Relaxed structures from a DFT study of a Ga vacancy near the interface of SiO2 on the polar faces of GaN

They can include metastable forms and reference structures, such as a clean host or a free molecule. Learned potentials proposed many of the starting structures, and made any amorphous part.

A periodic cell (Ga78H6N75O73Si33, charge +3), relaxed in HSE06:
265
Lattice="11.4786 0 0 -0.4415 11.4701 0 0.483 -0.349 25.1699" pbc="T T T"
N 5.632 8.018 0.397
N 8.618 7.227 0.512
N 6.306 4.966 0.634
N 4.14 10.036 0.647
N 9.45 4.195 0.654
N 3.289 5.872 0.714
N 0.164 6.534 0.672
N 4.754 10.946 0.687
N 7.264 1.968 0.821
N 1.106 3.55 0.806
N 10.845 9.596 0.845
N 7.821 10.415 0.795
N 2.002 0.549 0.854
N 10.428 1.204 0.873
N 4.191 2.802 0.901
Ga 11.167 4.786 1.347
Ga 8.103 5.477 1.255
Ga 5.103 6.407 1.296
Ga 10.334 7.771 1.325
Ga 7.218 8.578 1.276
Ga 9.084 2.473 1.415
Ga 2.857 4.12 1.399
Ga 1.843 6.912 1.44
Ga 7.095 0.23 1.516
Ga 0.611 1.826 1.504
Ga 5.969 3.285 1.472
Ga 0.935 10.366 1.52
Ga 9.545 10.923 1.515
Ga 3.546 1.227 1.64
N 8.132 5.541 3.219
N 5.071 6.34 3.244
N 7.258 8.595 3.23
N 2.849 4.057 3.327
N 11.215 4.783 3.296
N 1.94 7.121 3.301
N 10.321 7.833 3.273
N 6.829 0.19 3.362
N 3.745 0.988 3.446
N 0.662 1.745 3.408
N 9.025 2.479 3.351
N 5.949 3.265 3.376
N 4.165 9.394 3.378
N 1.085 10.155 3.358
N 9.487 10.897 3.415
Ga 8.55 7.315 3.945
Ga 5.461 8.144 3.938
Ga 7.264 1.991 4.043
Ga 1.077 3.552 4.017
Ga 9.441 4.288 3.974
Ga 6.382 5.084 3.972
Ga 3.325 5.851 3.964
Ga 0.156 6.571 3.98
Ga 2.476 8.898 3.995
Ga 10.784 9.582 4.029
Ga 7.708 10.337 4.017
Ga 4.616 11.088 4.032
Ga 1.956 0.464 4.095
Ga 10.355 1.226 4.057
Ga 4.188 2.812 4.069
N 1.063 3.519 5.934
N 9.431 4.286 5.909
N 6.368 5.055 5.909
N 3.298 5.829 5.888
N 0.181 6.569 5.907
N 8.564 7.322 5.896
N 5.504 8.092 5.917
N 2.39 8.88 5.941
N 10.799 9.61 5.943
N 7.699 10.37 5.941
N 1.95 0.444 5.989
N 10.352 1.216 5.98
N 7.244 1.977 5.952
N 4.152 2.77 5.974
N 4.616 11.167 5.971
Ga 6.825 0.186 6.612
Ga 3.727 0.96 6.603
Ga 0.644 1.738 6.633
Ga 9.007 2.501 6.588
Ga 5.938 3.283 6.602
Ga 2.817 4.068 6.582
Ga 11.199 4.781 6.567
Ga 8.114 5.556 6.619
Ga 5.059 6.33 6.603
Ga 1.964 7.091 6.551
Ga 10.317 7.833 6.585
Ga 7.247 8.586 6.615
Ga 4.18 9.357 6.594
Ga 1.072 10.122 6.641
Ga 9.469 10.878 6.604
N 6.829 0.18 8.544
N 3.702 0.953 8.527
N 8.986 2.48 8.507
N 5.914 3.271 8.529
N 2.787 4.065 8.498
N 11.183 4.765 8.492
N 1.974 7.081 8.466
N 10.31 7.835 8.515
N 9.484 10.862 8.535
N 0.657 1.72 8.579
N 8.09 5.538 8.576
N 5.051 6.311 8.55
N 7.256 8.591 8.564
N 4.184 9.351 8.558
N 1.068 10.13 8.588
Ga 10.319 1.205 9.109
Ga 4.112 2.778 9.088
Ga 0.204 6.566 9.059
Ga 4.605 11.168 9.142
Ga 1.979 0.424 9.247
Ga 7.221 1.979 9.184
Ga 1.044 3.543 9.185
Ga 9.425 4.249 9.187
Ga 3.279 5.823 9.207
Ga 8.562 7.314 9.244
Ga 5.513 8.065 9.247
Ga 2.397 8.832 9.181
Ga 10.791 9.58 9.249
Ga 7.721 10.374 9.218
Ga 6.317 5.029 9.289
N 0.25 6.557 10.926
N 10.325 1.201 11.011
N 4.037 2.801 10.958
N 7.173 1.972 11.122
N 9.404 4.205 11.12
N 3.282 5.817 11.113
N 2.426 8.838 11.121
N 7.769 10.391 11.146
N 4.572 11.191 11.089
N 0.977 3.53 11.177
N 8.551 7.287 11.216
N 10.82 9.507 11.23
N 1.986 0.435 11.317
N 6.252 4.993 11.295
N 5.52 8.08 11.26
Ga 0.577 1.702 11.53
Ga 4.182 9.392 11.515
Ga 5.767 3.147 11.743
Ga 11.139 4.883 11.669
Ga 10.382 7.641 11.707
Ga 6.828 0.173 11.753
Ga 3.81 1.083 11.756
Ga 8.967 2.416 11.765
Ga 2.79 4.061 11.802
Ga 8.062 5.466 11.816
Ga 1.944 7.037 11.822
Ga 9.553 10.888 11.775
Ga 7.301 8.641 11.927
Ga 1.101 10.043 11.931
Ga 4.938 6.31 12.029
O 4.883 2.008 13.193
O 10.653 5.987 13.154
H 2.781 3.971 13.326
H 1.745 6.871 13.327
O 10.657 -0.064 13.405
O 6.035 11.109 13.418
O 8.828 1.84 13.472
O 8.19 5.26 13.595
O 1.343 9.553 13.644
O 7.425 8.903 13.726
O 4.672 6.424 13.849
Si 9.6 5.502 14.316
Si 9.637 0.76 14.368
Si 6.914 10.255 14.463
Si 4.881 2.326 14.809
O 3.358 10.536 14.932
O 5.986 3.518 14.956
Si 2.205 9.381 14.973
O 8.167 11.145 15.02
O 10.065 4.152 15.056
Si 3.816 6.585 15.216
O 2.967 7.966 15.163
O 3.407 2.781 15.283
O 2.748 5.348 15.382
O 9.557 6.718 15.388
O 10.477 1.558 15.503
O 5.322 1.062 15.696
O 5.867 10.044 15.702
O 0.89 3.371 15.77
Si 4.556 10.963 15.931
Si 10.797 3.063 15.996
Si 2.415 3.873 15.954
O 7.318 5.632 16.126
Si 6.698 4.126 16.274
O 1.271 9.63 16.26
Si 8.421 6.773 16.518
O 4.701 6.618 16.627
O 7.98 8.331 16.729
O 7.779 3.062 16.833
O 10.196 9.836 16.854
O 5.544 4.271 17.404
Si 0.209 9.532 17.427
O 10.244 3.151 17.549
O 2.631 3.888 17.54
Si 8.755 9.515 17.507
O 4.033 10.781 17.459
O 7.793 10.783 17.822
Si 5.17 5.759 17.939
O 9.006 6.331 17.965
Si 8.731 3 18.145
O 0.239 8.044 18.098
O 0.591 10.664 18.55
O 6.497 6.236 18.809
Si 4.622 -0.135 18.949
Si 2.607 4.721 18.898
O 8.483 1.615 18.988
O 3.95 5.628 18.999
O 1.312 5.696 18.99
O 9.147 9.077 19.036
Si 7.742 0.193 19.073
Si 8.039 5.782 19.139
O 6.165 0.282 19.197
O 3.73 1.183 19.222
O 8.282 4.176 19.18
Si 0.823 7.189 19.331
O 2.124 8.001 19.858
O 2.574 3.573 20.036
O 3.779 10.13 19.99
Si 0.876 -0.266 20.06
O 1.402 1.236 20.334
Si 2.841 2.013 20.297
Si 9.188 9.939 20.383
O 8.548 6.418 20.549
O 11.168 7.066 20.508
O 7.722 10.767 20.514
O 10.345 11.056 20.486
Si 2.6 9.276 20.689
O 1.332 10.237 21.02
Si 9.757 7.222 21.245
O 9.348 8.789 21.484
O 3.677 2.017 21.696
O 5.784 0.45 22.013
O 3.079 8.719 22.151
Ga 6.354 10.482 22.274
Si 4.872 1.585 22.67
O 9.871 6.694 22.823
O 5.885 8.797 22.886
O 0.794 7.764 23.322
O 5.665 2.865 23.365
O 8.537 4.217 23.482
O 11.242 4.476 23.549
O 2.398 5.342 23.48
O 4.941 6.309 23.501
O 7.312 6.426 23.498
Si 2.178 8.536 23.462
O 9.999 2.121 23.615
O 7.459 11.062 23.582
O 1.372 0.957 23.651
Ga 0.688 5.988 23.812
Si 6.059 7.505 23.833
O 10.067 10.574 23.849
O 4.043 0.782 23.907
Ga 6.799 4.261 23.884
O 8.389 8.588 23.859
Si 9.947 3.668 24.001
Si 8.777 7.032 23.95
Ga 11.092 0.804 24.067
Si 2.595 0.155 24.247
Si 3.536 6.108 24.244
O 2.039 10.003 24.151
Si 8.581 10.134 24.212
O 3.011 7.662 24.636
H 7.769 1.549 24.971
H 1.576 3.167 24.954
H 11.291 9.357 24.998
H 4.713 2.396 25.053

A periodic cell (Ga78H6N75O73Si33, charge +3), relaxed in HSE06:
265
Lattice="11.4786 0 0 -0.4415 11.4701 0 0.483 -0.349 25.1699" pbc="T T T"
N 8.599 7.189 0.496
N 5.587 7.89 0.489
N 9.382 4.113 0.654
N 6.271 4.87 0.663
N 0.131 6.482 0.664
N 1.049 3.483 0.807
N 3.24 5.755 0.758
N 1.94 0.509 0.872
N 10.373 1.147 0.877
N 7.159 1.794 0.891
N 4.153 2.692 0.929
N 10.83 9.559 0.855
N 7.737 10.335 0.862
Ga 8.063 5.422 1.236
Ga 11.109 4.715 1.321
Ga 5.061 6.277 1.327
Ga 10.311 7.737 1.31
Ga 7.19 8.499 1.279
N 4.438 10.816 1.341
Ga 8.986 2.364 1.406
Ga 2.813 3.979 1.417
Ga 3.66 0.966 1.518
Ga 0.574 1.748 1.502
Ga 5.927 3.179 1.488
Ga 1.802 6.803 1.452
Ga 0.997 10.274 1.493
Ga 9.484 10.87 1.508
Ga 6.792 0.008 1.557
N 3.731 10 1.992
N 8.092 5.517 3.213
N 7.234 8.569 3.246
N 4.095 9.476 3.199
N 2.801 4.026 3.342
N 11.18 4.756 3.281
N 5.019 6.314 3.272
N 1.915 7.091 3.304
N 10.291 7.803 3.267
N 3.706 0.974 3.436
N 0.618 1.713 3.412
N 8.992 2.453 3.351
N 5.907 3.232 3.4
N 1.042 10.124 3.368
N 9.454 10.863 3.419
N 6.823 0.168 3.46
Ga 8.536 7.276 3.944
Ga 5.519 8.056 3.931
Ga 10.319 1.196 4.048
Ga 1.029 3.515 4.011
Ga 9.408 4.257 3.955
Ga 6.355 5.034 3.976
Ga 3.277 5.798 3.98
Ga 0.108 6.532 3.976
Ga 2.344 8.854 4.002
Ga 10.747 9.561 4.02
Ga 7.693 10.326 4.038
Ga 1.931 0.452 4.074
Ga 7.25 1.974 4.053
Ga 4.128 2.774 4.059
Ga 4.631 11.254 4.129
N 1.024 3.497 5.928
N 9.398 4.274 5.896
N 6.329 5.043 5.91
N 3.257 5.8 5.898
N 0.148 6.548 5.903
N 8.526 7.305 5.894
N 5.443 8.1 5.869
N 2.383 8.864 5.915
N 10.774 9.584 5.939
N 1.917 0.421 5.98
N 10.312 1.193 5.976
N 7.201 1.963 5.967
N 4.108 2.746 5.98
N 7.67 10.348 5.963
N 4.572 11.139 6.009
Ga 1.93 7.064 6.546
Ga 6.809 0.174 6.632
Ga 3.667 0.954 6.632
Ga 0.608 1.718 6.621
Ga 8.971 2.49 6.574
Ga 5.89 3.266 6.603
Ga 2.768 4.035 6.599
Ga 11.167 4.753 6.569
Ga 8.081 5.535 6.611
Ga 5.013 6.307 6.595
Ga 10.285 7.816 6.584
Ga 7.217 8.573 6.609
Ga 4.142 9.342 6.628
Ga 1.037 10.115 6.639
Ga 9.447 10.854 6.603
N 3.661 0.937 8.549
N 8.945 2.482 8.484
N 5.866 3.263 8.527
N 2.732 4.043 8.518
N 11.158 4.739 8.494
N 5.011 6.305 8.539
N 1.944 7.073 8.453
N 10.28 7.821 8.513
N 9.458 10.839 8.527
N 6.791 0.169 8.558
N 0.625 1.7 8.554
N 8.053 5.532 8.561
N 7.215 8.579 8.552
N 4.151 9.34 8.567
N 1.038 10.118 8.586
Ga 0.175 6.543 9.044
Ga 10.287 1.203 9.063
Ga 4.069 2.767 9.103
Ga 7.187 1.981 9.172
Ga 0.992 3.49 9.238
Ga 9.391 4.248 9.169
Ga 3.237 5.803 9.209
Ga 8.53 7.303 9.233
Ga 2.357 8.819 9.184
Ga 7.697 10.364 9.209
Ga 4.567 11.162 9.165
Ga 1.924 0.426 9.282
Ga 6.283 5.019 9.278
Ga 5.481 8.05 9.251
Ga 10.765 9.564 9.254
N 10.247 1.21 10.927
N 0.234 6.543 10.903
N 3.996 2.791 10.971
N 7.137 1.983 11.104
N 9.368 4.23 11.096
N 3.244 5.795 11.117
N 2.396 8.822 11.114
N 7.755 10.391 11.141
N 4.546 11.177 11.123
N 0.908 3.455 11.243
N 8.523 7.29 11.194
N 5.495 8.076 11.249
N 1.942 0.431 11.317
N 6.225 4.988 11.277
N 10.798 9.505 11.264
Ga 4.146 9.372 11.518
Ga 6.812 0.185 11.729
Ga 0.444 1.595 11.746
Ga 8.933 2.44 11.702
Ga 5.73 3.147 11.747
Ga 11.114 4.869 11.654
Ga 10.358 7.614 11.714
Ga 9.55 10.93 11.715
Ga 3.766 1.078 11.77
Ga 2.73 4.032 11.819
Ga 8.03 5.474 11.804
Ga 1.911 7.023 11.816
Ga 7.284 8.638 11.91
Ga 1.102 10.05 11.934
Ga 4.917 6.295 12.007
O 10.62 6.068 13.096
O 10.949 0.337 13.211
O 4.887 2.049 13.201
H 2.756 3.985 13.345
H 1.701 6.924 13.326
O 8.922 1.981 13.449
O 6.171 11.273 13.447
O 8.182 5.32 13.587
O 7.413 8.937 13.697
O 1.45 9.697 13.658
O 4.74 6.426 13.823
Si 9.804 0.925 14.28
Si 9.598 5.58 14.286
Si 7.057 10.347 14.413
Si 4.934 2.407 14.81
O 8.469 11.124 14.759
O 6.027 3.616 14.913
O 3.535 10.586 14.918
O 10.13 4.238 14.985
Si 2.343 9.47 14.959
O 3.072 8.035 15.057
Si 3.892 6.649 15.184
O 3.467 2.86 15.302
O 9.598 6.8 15.347
O 2.81 5.434 15.376
O 10.556 1.668 15.495
O 5.406 1.169 15.713
O 0.954 3.481 15.727
O 6.077 10.219 15.714
Si 2.477 3.963 15.949
Si 4.709 11.056 15.934
Si 10.866 3.19 15.965
O 7.354 5.763 16.091
Si 6.749 4.247 16.222
O 1.448 9.68 16.275
Si 8.477 6.884 16.493
O 4.767 6.727 16.591
O 8.09 8.45 16.701
O 7.86 3.209 16.76
O 10.359 9.867 16.777
O 5.6 4.378 17.36
Si 0.347 9.563 17.408
O 4.165 10.835 17.447
O 10.315 3.319 17.502
O 2.66 3.981 17.537
Si 8.918 9.613 17.468
O 7.997 10.92 17.704
Si 5.234 5.867 17.903
O 9.063 6.43 17.933
Si 8.797 3.138 18.085
O 0.361 8.068 18.065
O 0.711 10.687 18.538
O 6.553 6.352 18.771
Si 4.795 -0.105 18.947
O 8.583 1.749 18.884
Si 2.692 4.802 18.902
Si 7.923 0.287 18.994
O 4.013 5.742 18.958
O 9.337 9.184 18.988
O 6.332 0.334 19.129
O 8.324 4.288 19.137
O 1.385 5.748 19.069
Si 8.091 5.891 19.108
O 3.889 1.199 19.267
Si 0.887 7.252 19.352
O 2.172 8.084 19.887
Si 1.022 -0.185 20.029
O 2.762 3.641 20.019
O 3.96 10.118 19.958
O 1.484 1.35 20.203
Si 2.945 2.065 20.262
Si 9.321 10.053 20.345
O 7.968 10.955 20.36
O 8.583 6.521 20.521
O 11.202 7.155 20.501
O 10.54 11.091 20.535
Si 2.728 9.353 20.674
O 1.55 10.41 21.003
Si 9.784 7.328 21.229
O 9.382 8.887 21.458
O 3.648 2.037 21.73
O 5.639 0.337 22.044
O 3.153 8.79 22.156
Si 4.793 1.537 22.713
Ga 5.903 10.334 22.692
O 9.862 6.766 22.808
O 5.674 8.599 23.023
O 0.887 7.685 23.262
O 5.63 2.773 23.411
Si 2.262 8.465 23.449
O 8.461 4.139 23.475
O 2.369 5.203 23.512
O 7.303 6.363 23.525
O 1.295 0.772 23.625
O 9.983 2.084 23.589
O 11.149 4.48 23.558
O 4.99 6.03 23.606
Ga 0.68 5.935 23.796
O 8.248 8.559 23.847
O 7.186 10.972 23.766
O 3.964 0.721 23.928
Ga 6.726 4.213 23.9
Si 8.749 7.031 23.933
O 9.867 10.561 23.858
Si 9.881 3.619 23.994
Si 6.008 7.336 23.956
Ga 11.02 0.737 24.073
O 2.082 9.882 24.245
Si 2.535 0.053 24.283
Si 3.523 5.947 24.272
Si 8.414 10.093 24.28
O 3.102 7.543 24.571
H 7.629 1.38 25.041
H 1.541 3.102 24.955
H 11.286 9.308 25.008
H 4.708 2.343 25.082

A periodic cell (Ga78H6N75O73Si33, charge +2, net moment 1 μB), relaxed in HSE06:
265
Lattice="11.4786 0 0 -0.4415 11.4701 0 0.483 -0.349 25.1699" pbc="T T T"
N 8.594 7.184 0.509
N 5.59 7.897 0.465
N 9.406 4.144 0.674
N 6.263 4.897 0.683
N 0.141 6.499 0.684
N 1.056 3.49 0.83
N 3.231 5.792 0.785
N 7.75 10.343 0.821
N 4.605 11.242 0.788
N 1.945 0.484 0.879
N 10.374 1.151 0.898
N 7.223 1.9 0.865
N 10.787 9.55 0.853
N 4.14 2.714 0.966
Ga 8.057 5.431 1.261
Ga 10.293 7.726 1.335
Ga 7.158 8.519 1.302
Ga 9.025 2.412 1.435
Ga 2.815 4.01 1.446
Ga 11.123 4.733 1.351
Ga 5.054 6.315 1.365
Ga 6.933 0.126 1.513
Ga 0.577 1.757 1.519
Ga 5.921 3.21 1.502
Ga 1.797 6.807 1.517
Ga 0.876 10.313 1.537
Ga 9.465 10.872 1.522
Ga 3.619 1.008 1.611
N 8.086 5.5 3.234
N 11.172 4.743 3.306
N 5.02 6.286 3.301
N 10.278 7.785 3.287
N 7.211 8.545 3.257
N 6.785 0.142 3.395
N 0.61 1.697 3.427
N 8.979 2.438 3.373
N 5.899 3.214 3.411
N 2.797 4.008 3.369
N 1.895 7.067 3.358
N 4.121 9.358 3.393
N 1.034 10.104 3.376
N 9.438 10.846 3.428
N 3.691 0.936 3.474
Ga 1.026 3.502 4.03
Ga 9.396 4.245 3.977
Ga 6.339 5.027 3.993
Ga 3.279 5.789 4.007
Ga 0.104 6.524 4.008
Ga 8.504 7.272 3.956
Ga 5.41 8.104 3.952
Ga 2.434 8.861 4.009
Ga 10.737 9.538 4.037
Ga 7.654 10.3 4.024
Ga 1.919 0.424 4.099
Ga 10.307 1.179 4.06
Ga 7.216 1.934 4.051
Ga 4.129 2.742 4.08
Ga 4.567 11.054 4.052
N 1.016 3.478 5.947
N 9.391 4.254 5.916
N 6.325 5.014 5.93
N 3.251 5.78 5.927
N 0.135 6.526 5.934
N 8.522 7.285 5.909
N 5.457 8.052 5.939
N 1.904 0.401 6
N 10.305 1.175 5.988
N 7.194 1.937 5.966
N 4.1 2.726 5.998
N 2.347 8.842 5.961
N 10.757 9.567 5.953
N 7.653 10.33 5.956
N 4.57 11.126 6
Ga 6.779 0.147 6.62
Ga 3.677 0.918 6.622
Ga 0.602 1.697 6.631
Ga 8.958 2.467 6.576
Ga 5.886 3.241 6.607
Ga 2.763 4.018 6.611
Ga 11.158 4.734 6.584
Ga 8.071 5.518 6.62
Ga 5.014 6.288 6.618
Ga 1.923 7.052 6.561
Ga 10.273 7.797 6.596
Ga 7.202 8.55 6.618
Ga 4.136 9.321 6.607
Ga 9.425 10.834 6.601
Ga 1.027 10.087 6.653
N 8.937 2.464 8.491
N 5.862 3.24 8.537
N 2.725 4.021 8.533
N 11.151 4.72 8.511
N 1.939 7.047 8.475
N 10.274 7.803 8.529
N 9.448 10.822 8.531
N 6.786 0.149 8.56
N 3.653 0.916 8.553
N 0.615 1.683 8.566
N 8.046 5.514 8.575
N 5.004 6.276 8.568
N 7.216 8.562 8.57
N 4.143 9.321 8.578
N 1.025 10.101 8.605
Ga 10.278 1.183 9.065
Ga 4.063 2.743 9.103
Ga 0.17 6.526 9.052
Ga 7.181 1.957 9.171
Ga 0.986 3.471 9.244
Ga 9.382 4.228 9.174
Ga 3.23 5.781 9.223
Ga 8.523 7.286 9.242
Ga 5.474 8.033 9.244
Ga 2.353 8.8 9.181
Ga 7.688 10.347 9.21
Ga 4.561 11.139 9.158
Ga 1.918 0.407 9.28
Ga 6.278 4.996 9.286
Ga 10.755 9.548 9.258
N 10.241 1.192 10.933
N 0.228 6.527 10.913
N 3.993 2.773 10.976
N 7.134 1.965 11.108
N 9.363 4.213 11.105
N 3.237 5.774 11.136
N 2.389 8.804 11.119
N 7.751 10.375 11.147
N 4.542 11.16 11.127
N 8.519 7.272 11.207
N 1.937 0.415 11.322
N 0.903 3.438 11.252
N 6.223 4.968 11.29
N 5.492 8.058 11.255
N 10.792 9.49 11.275
Ga 4.141 9.353 11.505
Ga 6.805 0.168 11.725
Ga 0.44 1.579 11.746
Ga 8.928 2.422 11.704
Ga 5.728 3.129 11.747
Ga 11.109 4.852 11.656
Ga 10.354 7.6 11.716
Ga 9.544 10.913 11.718
Ga 3.76 1.058 11.763
Ga 2.726 4.01 11.825
Ga 8.026 5.457 11.812
Ga 1.905 7.008 11.822
Ga 7.278 8.623 11.91
Ga 1.099 10.034 11.933
Ga 4.915 6.281 12.007
O 10.622 6.051 13.103
O 10.95 0.328 13.217
O 4.892 2.046 13.208
H 1.694 6.921 13.335
H 2.743 3.95 13.352
O 8.931 1.982 13.458
O 6.185 11.28 13.453
O 8.182 5.31 13.599
O 7.418 8.933 13.698
O 1.447 9.701 13.664
O 4.748 6.424 13.828
Si 9.81 0.92 14.283
Si 9.6 5.573 14.29
Si 7.065 10.344 14.411
Si 4.944 2.409 14.811
O 8.476 11.119 14.767
O 6.032 3.623 14.918
O 3.542 10.592 14.911
O 10.133 4.235 14.996
Si 2.35 9.476 14.957
O 3.08 8.041 15.056
Si 3.896 6.653 15.181
O 3.48 2.862 15.312
O 9.604 6.798 15.347
O 2.811 5.44 15.368
O 10.563 1.664 15.502
O 5.419 1.172 15.714
O 0.962 3.476 15.723
O 6.083 10.213 15.71
Si 2.483 3.968 15.942
Si 4.719 11.058 15.925
Si 10.874 3.186 15.967
O 7.351 5.782 16.093
Si 6.754 4.262 16.22
O 1.462 9.687 16.278
Si 8.483 6.896 16.491
O 4.767 6.731 16.592
O 8.105 8.464 16.695
O 7.873 3.232 16.755
O 10.371 9.886 16.772
O 5.608 4.387 17.363
Si 0.357 9.578 17.408
O 4.18 10.834 17.436
O 10.328 3.323 17.506
O 2.663 4 17.529
Si 8.929 9.63 17.462
O 8.002 10.934 17.691
Si 5.24 5.876 17.904
O 9.067 6.442 17.931
Si 8.806 3.153 18.083
O 0.362 8.082 18.064
O 0.725 10.702 18.536
O 6.558 6.363 18.771
Si 4.805 -0.095 18.934
O 8.585 1.764 18.872
Si 2.693 4.819 18.895
Si 7.932 0.298 18.987
O 4.018 5.753 18.957
O 9.35 9.2 18.981
O 6.34 0.347 19.126
O 8.334 4.303 19.136
O 1.388 5.766 19.059
Si 8.098 5.906 19.11
O 3.893 1.213 19.224
Si 0.89 7.269 19.352
O 2.178 8.099 19.878
O 3.961 10.133 19.938
Si 1.039 -0.176 20.031
O 2.755 3.652 20.003
O 1.509 1.358 20.206
Si 2.969 2.079 20.24
Si 9.334 10.067 20.342
O 7.997 10.98 20.34
O 8.591 6.535 20.52
O 11.207 7.163 20.498
O 10.559 11.1 20.532
Si 2.745 9.363 20.669
O 1.565 10.417 21.002
Si 9.793 7.336 21.239
O 9.4 8.899 21.452
O 3.719 2.072 21.676
O 3.174 8.792 22.142
O 5.589 0.282 22.159
Si 4.794 1.562 22.73
O 9.87 6.758 22.807
O 5.739 8.51 22.933
Ga 5.85 10.289 22.86
O 0.896 7.684 23.249
O 5.656 2.785 23.414
Si 2.261 8.487 23.43
O 8.469 4.147 23.509
O 2.376 5.216 23.54
O 7.318 6.332 23.529
O 9.969 2.095 23.617
O 11.16 4.487 23.566
O 4.994 5.996 23.626
O 7.313 10.98 23.644
O 1.266 0.842 23.654
Ga 0.69 5.944 23.821
O 8.286 8.538 23.839
O 3.869 0.868 23.936
Ga 6.725 4.238 23.923
Si 8.76 7.007 23.946
Si 6.019 7.302 23.942
O 9.946 10.534 23.864
Si 9.891 3.634 24.02
Ga 11.002 0.746 24.095
O 2.027 9.93 24.155
Si 8.474 10.074 24.235
Si 2.503 0.09 24.277
Si 3.522 5.976 24.297
O 3.121 7.584 24.546
H 7.708 1.501 25.014
H 1.549 3.108 24.977
H 11.242 9.314 25.007
N 4.855 10.348 24.959
H 4.66 2.325 25.119
